At the DFT (LDA) level, Rb4NCl [C2/m] (-3.6% biaxial strain in the (001) plane, other dimensions held) shows an energy difference ΔE with respect to the unstrained lattice of 4.586 meV/atom and an avg. in-plane stress (+ = tension) of -0.559 GPa.
According to MACE-MPA-0 (machine-learned potential), cubic ReO3 [Pm-3m] (-1% uniaxial strain along [001]) has an energy difference ΔE with respect to the unstrained lattice of 2.574 meV/atom and a uniaxial normal stress (compression negative) of -6.170 GPa.